Simulation summary

At the CHGNet 0.3.0 (machine-learned potential) level, ScTaO4 [P21] (+3% shear strain between [100] and [010]) shows an energy relative to the unstrained cell of 2.960 meV/atom and a shear stress of 2.771 GPa. At the r²SCAN level, Ni$_{3}$Sn$_{4}$ [C2/m] (-3.6% uniaxial deformation along [100]) shows an energy relative to the unstrained cell of 11.94 meV/atom and a uniaxial stress, positive in tension of -5.869 GPa.